DFT results

According to MACE-MPA-0 (machine-learned potential), orthorhombic ordered Ge0.5Si0.5O2 (space group Cmmm) (using the SnSiO4 cell parameters) (remark: without LO-TO splitting) has a top optical phonon of 721 cm⁻¹.